Computed values

Compound	Symmetry	System	Theory	Remark	Result
AuK₂	#191	on the lattice of K2Cu	PET-OMAD-S (machine-learned potential)	-	elastic stiffness c11 17.91 GPa; elastic stiffness c12 18.86 GPa; elastic stiffness c13 2.81 GPa; elastic stiffness c33 28.41 GPa; elastic stiffness c44 7.67 GPa
Ba₆O₈Ti	#225	-	PBEsol	doubtful: two programs disagree under PBEsol	elastic stiffness c11 148.0 GPa
FeNbNi₂	#123	-	r2SCAN	doubtful: the cell is unstable against strain in DFT	elastic stiffness c11 181.8 GPa; elastic stiffness c12 248.2 GPa; elastic stiffness c13 147.2 GPa; elastic stiffness c33 285.9 GPa; elastic stiffness c44 49.74 GPa
ordered Cd₀.₅Zn₀.₅	#221	-	r2SCAN	doubtful: the cell is unstable against strain in DFT	elastic stiffness c11 36.87 GPa; elastic stiffness c12 76.76 GPa; elastic stiffness c44 -6.22 GPa
In₅N₃Sb₂	#160	-	MACE-MPA-0 (machine-learned potential)	-	elastic stiffness c11 75.62 GPa; elastic stiffness c12 40.93 GPa; elastic stiffness c13 24.27 GPa; elastic stiffness c33 80.10 GPa; elastic stiffness c44 -0.08 GPa
AlF₆InSr	#149	on the lattice of CaInAlF6	PBEsol	-	elastic stiffness c11 71.18 GPa; elastic stiffness c12 74.12 GPa; elastic stiffness c13 33.14 GPa; elastic stiffness c33 34.80 GPa; elastic stiffness c44 10.41 GPa
AmNTe	#129	-	r²SCAN+D3(BJ)	doubtful	elastic stiffness c11 159.4 GPa; elastic stiffness c12 48.33 GPa; elastic stiffness c13 48.36 GPa; elastic stiffness c33 74.92 GPa; elastic stiffness c44 -55.15 GPa
BiInNi₂	#99	-	PET-OMat-S (machine-learned potential)	-	elastic stiffness c11 99.43 GPa; elastic stiffness c12 86.10 GPa; elastic stiffness c13 72.17 GPa; elastic stiffness c33 124.1 GPa; elastic stiffness c44 -58.32 GPa
Ag₂Mg₃P₂Te	#123	-	SevenNet-l3i5 (machine-learned potential)	-	elastic stiffness c11 111.0 GPa; elastic stiffness c12 47.19 GPa; elastic stiffness c13 44.32 GPa; elastic stiffness c33 86.77 GPa; elastic stiffness c44 -37.95 GPa
AlCo₃MoTa₃	#187	-	PET-OMat-S (machine-learned potential)	-	elastic stiffness c11 161.5 GPa; elastic stiffness c12 220.0 GPa; elastic stiffness c13 151.7 GPa; elastic stiffness c33 280.1 GPa; elastic stiffness c44 8.67 GPa
Cu₂InPd₄Y	#166	-	PET-OMAD-S (machine-learned potential)	-	elastic stiffness c11 185.3 GPa; elastic stiffness c12 122.2 GPa; elastic stiffness c13 96.59 GPa; elastic stiffness c33 199.5 GPa; elastic stiffness c44 8.41 GPa
FePd	#221	-	SevenNet-l3i5 (machine-learned potential)	not the ground state	elastic stiffness c11 162.6 GPa; elastic stiffness c12 232.2 GPa; elastic stiffness c44 101.3 GPa